Computed values

ordered AlP0.6Sb0.4 (space group I-4m2, #119) by GGA-PBE → orientationally averaged effective hole mass (harmonic average) 0.265 m0
GaLiAsI (space group R3m, #160) by GGA-PBE (remark: doubtful) → orientationally averaged effective hole mass (harmonic average) 0.160 m0
Bi2Sb2Se3STe2 (space group Pm) by PBE+D3 (remark: doubtful) → orientationally averaged effective hole mass (harmonic average) 0.167 m0
NbTaBi2O8 (space group Pm, #6) by TPSS → orientationally averaged effective hole mass (harmonic average) 1.574 m0
ordered Ga0.6Al0.4P (space group Cm, #8) by GGA-PBEsol → orientationally averaged effective hole mass (harmonic average) 0.258 m0
InAl4P3As2 (space group Cm) by PBE+D3(BJ) (remark: doubtful) → orientationally averaged effective hole mass (harmonic average) 0.442 m0
BiSbTe3 (space group P2/m, #10) by PBE+D3 → orientationally averaged effective hole mass (harmonic average) 0.116 m0; vs experimental value: BiSbTe3 (R-3m): hole mass 0.14 m_e (single crystal, cyclotron mass, field normal to sample surface, p-type metallic sample, Shubnikov-de Haas oscillations)
PdPtSe2S2 (space group P21/c, #14) by GGA-PBEsol (remark: doubtful: the gap is so narrow that the bands may be inverted) → orientationally averaged effective hole mass (harmonic average) 0.622 m0
arsenic triiodide (space group R-3, #148) by LDA (VWN) → orientationally averaged effective hole mass (harmonic average) 0.955 m0
Si3Ge3N8 (space group C2) by r²SCAN (remark: doubtful) → orientationally averaged effective hole mass (harmonic average) 1.391 m0
ordered MoSe1.5Te0.5, sheet by GGA-PBE → orientationally averaged effective hole mass (harmonic average) 0.657 m0
4H-gallium selenide, sheet, 1-layer slab by r²SCAN+D3(BJ) → orientationally averaged effective hole mass (harmonic average) 3.044 m0